{"compound": "In5N4P", "space_group": "R3m", "system": "-2.25% uniaxial strain along [0001]", "method": "GGA-PBEsol", "average volume per atom [A^3/atom]": 17}
{"compound": "monoclinic Pt3SnTe8", "space_group": "No. 12", "method": "r2SCAN+D3(BJ)", "average volume per atom [A^3/atom]": 27}